{"compound": "B₂InO₆Sc", "space_group": "R3̄", "system": "absolute temperature 300 K", "method": "r2SCAN", "median phonon MFP for thermal transport [nm]": 57, "median vg of heat-carrying phonons [km s⁻¹]": 3.7, "median lifetime of heat-carrying phonons [ps]": 13}